First-principles data

Ga₂Cu₄Y₂Ca [C2/m] | r2SCAN | main component V_zz of the EFG tensor at Ga: 4.62 ×10²¹ V/m² | quadrupole asymmetry parameter for gallium: 0.04 | magnitude of the Ga quadrupole coupling constant: 19.1 MHz | frequency of the uppermost Ga NQR line: 9.55 MHz